Calculated properties

amorphous HfO₂ bearing 6.7 OH groups per square nanometer, surface Hf atom (bonded to 6 O, and to O of the adsorbate; 1.5 Å below the adsorbate-free surface's top heavy atom) beside intact adsorbed HCHO, adsorbed at an areal density of 0.84/nm² | r2SCAN ΔSCF on r2SCAN+rVV10 geometries (remark: its lab check passed, but had no case like this; one small patch, and a learned potential made the glass; its calibration, in a metal, may not carry over; at best metastable, as a reacted form is lower; a bond of the surface opens; less sure for a transition metal in a compound) | core-level Hf 4f7/2 binding energy (from the vacuum level of the adsorbate-free surface, calibrated to one measured line) 21.42 eV